TiPtSi2 in Pm, +1% uniaxial strain along [100] | PBE | density of states within about 0.4 eV of the Fermi level 0.599 states/eV per atom
Na<sub>4</sub>Mn<sub>4</sub>PAs<sub>3</sub> in No. 25, non-spin-polarized | LDA | density of states within about 0.4 eV of the Fermi level 0.979 states/eV per atom